* cubic NbO in No. 221, Al dopant on a Nb site, 1 in 12: r²SCAN unit-cell parameter a 4.199 angstrom, mean dopant-site bond length (CN = 4) 2.053 angstrom, lattice volume change on a per-atom basis -1.313 %
* tetragonal Bi3Sr4Ba2O2 in No. 139, (101) slab, 14.9 Å film: r²SCAN theoretical band gap 0.0 eV
* tetragonal CoV8 in No. 139: r²SCAN DOS within ~0.4 eV of E_F 1.153 states/eV per atom
* orthorhombic Au13Pd3 in No. 38, neutral Au vacancy (site 3 of 7), 32-atom cell: r²SCAN average outward relaxation of the first-neighbor shell around the defect -0.054 angstrom, maximum host-atom displacement 0.133 angstrom
* YTi2Ga2 in I4/mmm: GGA-PBEsol (remark: without LO-TO splitting) highest phonon wavenumber at q = 0 (without LO–TO splitting) 254 cm⁻¹
* orthorhombic Ag2GeSSe2 in No. 36, (100) slab, 12.1 Å film: r²SCAN+D3(BJ)-ATM IP 5.6 eV
* tetragonal TiPbO3 in No. 99, P dopant on a Ti site, 1 in 8: r²SCAN unit-cell parameter a 3.807 angstrom, c-axis lattice parameter 4.499 angstrom, mean dopant-site bond length (CN = 5) 1.685 angstrom, lattice volume change on a per-atom basis -1.554 %
* trigonal NbTaC in No. 156, neutral Ta-on-Nb antisite, 27-atom cell, from the pure elements: GGA-PBEsol defect formation enthalpy ΔH_f -0.1 eV
* 6R-TaS2 in R3m, Pb substituting for Ta (site 2 of 2), 1 in 8: rVV10 DOS within ~0.4 eV of E_F 0.470 states/eV per atom
* monoclinic Pt5Ge2 in No. 15: PET-MAD-S 1.6 (machine-learned potential) (remark: doubtful) V/N 16 Å3/atom
* hexagonal GaSc3 in No. 194, (0001) slab, 9.8 Å film: PET-OMat-S (machine-learned potential) surface formation energy 1.1 J/m2
* monoclinic Al2Ga3P2As3 in No. 8, Zn dopant on an Al site (site 2 of 2), 1 in 6: HSE (remark: doubtful: it includes the strain energy of another functional's geometry) energy of substitution 1.6 eV
* monoclinic Co3Ca2O8 in No. 12: r²SCAN average nearest-neighbor distance around Ca (CN = 6) 2.326 angstrom
* tetragonal RuSrPF in No. 129: r²SCAN+SOC DOS within ~0.2 eV of E_F 0.250 states/eV per atom
* AuIn2 in Fm-3m: HISS DOS within ~0.4 eV of E_F 0.262 states/eV per atom
* tetragonal Ni3RuY4 in No. 123, (110) slab, 11.8 Å film: GGA-PBEsol work function Φ 3.4 eV